DFT results

Task: estimate the r²SCAN result for tetragonal gallium arsenate [I4<sub>1</sub>md, #109] (T/K = 600).
Answer: lattice thermal conductivity along the a axis 5.8 W m-1 K-1, lattice contribution to the b-axis thermal conductivity 5.8 W m-1 K-1 and lattice thermal conductivity along [001] 9.0 W m-1 K-1